Calculated properties

Calculations on rhombohedral GaSiO2 [R-3m] with r²SCAN yield a theoretical density of 4.14 g/cm³, an energy above the convex hull of competing phases of 328 meV per atom, a cohesion energy of 5.24 eV atom⁻¹ and a N(E_F) of 0.10 per eV per atom.
Calculations on trigonal Rh2Fe4O9 [P-3c1] with r²SCAN yield a theoretical density of 6.23 g/cm³, an energy above the convex hull of competing phases of 15 meV per atom and a cohesion energy of 5.08 eV atom⁻¹.
Calculations on orthorhombic VBaSe4 [Pna21] with r²SCAN yield a theoretical density of 5.33 g/cm³, an energy above the convex hull of competing phases of 3 meV per atom and a cohesion energy of 4.04 eV atom⁻¹.
Calculations on Mn2MoO6 [Aea2] with r²SCAN+U yield a theoretical density of 4.52 g/cm³ and an energy above the convex hull of competing phases of 133 meV per atom.
With r²SCAN, we obtain for Co2Rh3 [P-3m1] a theoretical density of 11.00 g/cm³, an energy above the convex hull of competing phases of 61 meV per atom, a cohesion energy of 5.11 eV atom⁻¹ and a N(E_F) of 0.91 per eV per atom.
Calculations on trigonal NbSbSe4 [P3] with r²SCAN+rVV10 yield a theoretical density of 5.82 g/cm³, an energy above the convex hull of competing phases of 35 meV per atom, a cohesion energy of 4.00 eV atom⁻¹ and a N(E_F) of 0.22 per eV per atom.
With r²SCAN, we obtain for tetragonal La3SrSbSe4 [P4/nmm] a theoretical density of 5.95 g/cm³, an energy above the convex hull of competing phases of 79 meV per atom, a cohesion energy of 5.01 eV atom⁻¹ and a N(E_F) of 0.28 per eV per atom.
With r²SCAN+rVV10, we obtain for orthorhombic PdFe2Sb6 [P21212] a theoretical density of 8.21 g/cm³, a cohesion energy of 3.54 eV atom⁻¹ and a N(E_F) of 0.22 per eV per atom.